Ca5MnP4 (Cm), V(Ca)^0 (site 5 of 5), 30-atom cell / PBEsol (remark: not the ground state) / total spin magnetic moment of the cell 13 μB / largest atomic spin magnetic moment 3.705 μB
In4NAs3 (P-4m2), neutral In vacancy (next to 4 As), 32-atom cell / PBEsol (remark: doubtful) / total spin magnetic moment of the cell 0.141 μB / largest atomic spin magnetic moment 0.013 μB
Cd5Zn3Se2Te6 (R3m), V(Cd)^0 (site 4 of 5), 48-atom cell / r2SCAN (remark: doubtful: the moment doesn't fit the electron count, so bands are partly filled on this k-mesh) / total spin magnetic moment of the cell 0.785 μB / largest atomic spin magnetic moment 0.098 μB
TiAl2Br8 (C2/c), Si(Al), 1 in 8 / r2SCAN / total spin magnetic moment of the cell 7 μB / largest atomic spin magnetic moment 1.684 μB